First-principles data

| formula | symmetry | system | functional | remark | result |
|---|---|---|---|---|---|
| wurtzite AlN | P63mc | S on N's site, in its lowest form at each charge | DD-r²SCAN | not checked against measurements | relaxation volume (charge +1, Fermi level at the valence band top) 12.1 Å³; relaxation volume (charge +1, Fermi level at the conduction band bottom) 19.2 Å³; slope of the formation energy with tensile biaxial strain in the (001) plane (charge +1, Fermi level at the valence band top) -151 meV/%; slope of the formation energy with tensile strain under uniaxial stress along [100] (charge +1, Fermi level at the valence band top) -54 meV/% |
| β-N₄Si₃ | - | Fe interstitial, at the global minimum of its migration energy profile | r2SCAN | not checked against measurements | relaxation volume (charge +1, Fermi level at the valence band top) 1.8 Å³; relaxation volume (charge +1, Fermi level at the conduction band bottom) 4.1 Å³ |
| 4H-SiC | P63mc | interstitial Mo, in the lowest form on its migration path | r2SCAN | a rival form or path lies close; not checked against measurements | relaxation volume (charge +1, Fermi level at the valence band top) 15.4 Å³; relaxation volume (charge +1, Fermi level at the conduction band bottom) 15.7 Å³ |
| zinc-blende SZn | - | H interstitial, most stable geometry for each charge state | HSE06 | not checked against measurements | relaxation volume (charge +1, Fermi level at the valence band top) 14.3 Å³; relaxation volume (charge +1, Fermi level at the conduction band bottom) 24.4 Å³; slope of the formation energy with tensile biaxial strain in the (001) plane (charge +1, Fermi level at the valence band top) -55 meV/%; slope of the formation energy with tensile strain under uniaxial stress along [110] (charge +1, Fermi level at the valence band top, minimum over orientations) -38 meV/%; slope of the formation energy with tensile strain under uniaxial stress along [110] (charge +1, Fermi level at the valence band top, maximum over orientations) -18 meV/% |
| wurtzite GaN | - | P incorporated on the N sublattice, most stable geometry for each charge state | r2SCAN | not checked against measurements | relaxation volume (charge +1, Fermi level at the valence band top) 14.5 Å³; relaxation volume (charge +1, Fermi level at the conduction band bottom) 20.2 Å³; slope of the formation energy with tensile biaxial strain in the (001) plane (charge +1, Fermi level at the valence band top) -259 meV/%; slope of the formation energy with tensile strain under uniaxial stress along [100] (charge +1, Fermi level at the valence band top, minimum over orientations) -107 meV/%; slope of the formation energy with tensile strain under uniaxial stress along [100] (charge +1, Fermi level at the valence band top, maximum over orientations) -48 meV/% |
| cubic In₂O₃ | - | F interstitial paired with the H interstitial, most stable geometry for each charge state | r2SCAN | not checked against measurements | relaxation volume (charge 0) 9.8 Å³; slope of the formation energy with tensile biaxial strain in the (001) plane (charge 0, minimum over orientations) -124 meV/%; slope of the formation energy with tensile biaxial strain in the (001) plane (charge 0, maximum over orientations) -89 meV/%; slope of the formation energy with tensile strain under uniaxial stress along [110] (charge 0, minimum over orientations) -81 meV/%; slope of the formation energy with tensile strain under uniaxial stress along [110] (charge 0, maximum over orientations) 1 meV/% |
| alpha-quartz O₂Si | - | Cu interstitial, most stable geometry for each charge state | r2SCAN | a doubtful state; not checked against measurements | relaxation volume (charge -1, Fermi level at the valence band top) 36.7 Å³; relaxation volume (charge -1, Fermi level at the conduction band bottom) 21.8 Å³; slope of the formation energy with tensile biaxial strain in the (001) plane (charge -1, Fermi level at the valence band top) -234 meV/%; slope of the formation energy with tensile strain under uniaxial stress along [100] (charge -1, Fermi level at the valence band top, minimum over orientations) -100 meV/%; slope of the formation energy with tensile strain under uniaxial stress along [100] (charge -1, Fermi level at the valence band top, maximum over orientations) -93 meV/% |
| monoclinic O₂Zr | P2₁/c | Ni incorporated on the Zr sublattice, most stable geometry for each charge state | HSE06 | not checked against measurements | relaxation volume (charge -1, Fermi level at the valence band top) -2.7 Å³; relaxation volume (charge -1, Fermi level at the conduction band bottom) -2.2 Å³ |